DFT results

r²SCAN run on ZrAl2Ge (I4/mmm) finished: mean Bader basin volume (Zr) = 15.4 Å³, mean Bader basin volume (Al) = 16.1 Å³, mean Bader basin volume (Ge) = 21.5 Å³
r²SCAN run on Y3HfIr4 (P4/mmm, No. 123) finished: mean Bader basin volume (Y) = 13.7 Å³, mean Bader basin volume (Hf) = 12.2 Å³, mean Bader basin volume (Ir) = 25.3 Å³
r²SCAN run on klockmannite CuSe (P6_3/mmc, No. 194) finished: mean Bader basin volume (Cu) = 14.8 Å³, mean Bader basin volume (Se) = 25.0 Å³
r²SCAN run on Ca3Pa2MgP6 (C2/m) finished: mean Bader basin volume (Ca) = 13.8 Å³, mean Bader basin volume (Pa) = 20.0 Å³, mean Bader basin volume (Mg) = 6.6 Å³, mean Bader basin volume (P) = 32.2 Å³
r²SCAN run on Co3NiP4 (Pm, No. 6) finished: mean Bader basin volume (Co) = 9.4 Å³, mean Bader basin volume (Ni) = 9.6 Å³, mean Bader basin volume (P) = 13.5 Å³
r²SCAN run on YCo2BP (I4mm, No. 107) finished: mean Bader basin volume (Y) = 13.7 Å³, mean Bader basin volume (Co) = 11.3 Å³, mean Bader basin volume (B) = 10.4 Å³, mean Bader basin volume (P) = 16.9 Å³
r²SCAN run on ScFeGa (Amm2, No. 38) finished: mean Bader basin volume (Sc) = 11.7 Å³, mean Bader basin volume (Fe) = 16.8 Å³, mean Bader basin volume (Ga) = 19.0 Å³
r²SCAN run on LaNi2Ge (Pmma, No. 51) finished: mean Bader basin volume (La) = 21.9 Å³, mean Bader basin volume (Ni) = 13.4 Å³, mean Bader basin volume (Ge) = 22.7 Å³
r²SCAN run on V2Ag3Sb4 (P63/mmc) finished: mean Bader basin volume (V) = 11.9 Å³, mean Bader basin volume (Ag) = 18.8 Å³, mean Bader basin volume (Sb) = 27.8 Å³
r²SCAN+U run on Ba3Zr2VO9 (C2/m, No. 12) finished: mean Bader basin volume (Ba) = 21.6 Å³, mean Bader basin volume (Zr) = 9.9 Å³, mean Bader basin volume (V) = 7.0 Å³, mean Bader basin volume (O) = 13.1 Å³
r²SCAN run on CuZn4 (I4/m, No. 87) finished: mean Bader basin volume (Cu) = 13.3 Å³, mean Bader basin volume (Zn) = 13.3 Å³
r²SCAN run on MgPt7Sb2 (I4/mmm) finished: mean Bader basin volume (Mg) = 5.0 Å³, mean Bader basin volume (Pt) = 19.8 Å³, mean Bader basin volume (Sb) = 16.8 Å³
r²SCAN run on CoRh9Ir2 (P4/mmm, No. 123) finished: mean Bader basin volume (Co) = 10.2 Å³, mean Bader basin volume (Rh) = 13.7 Å³, mean Bader basin volume (Ir) = 15.3 Å³
r²SCAN run on Sc3AgGa5 (P-62m, No. 189) finished: mean Bader basin volume (Sc) = 12.1 Å³, mean Bader basin volume (Ag) = 21.5 Å³, mean Bader basin volume (Ga) = 20.4 Å³
r²SCAN run on HfTiC (C2/m, No. 12) finished: mean Bader basin volume (Hf) = 18.1 Å³, mean Bader basin volume (Ti) = 12.5 Å³, mean Bader basin volume (C) = 14.3 Å³
r²SCAN+U run on CaGa2VO6 (C2/c) finished: mean Bader basin volume (Ca) = 12.4 Å³, mean Bader basin volume (Ga) = 8.1 Å³, mean Bader basin volume (V) = 8.9 Å³, mean Bader basin volume (O) = 15.5 Å³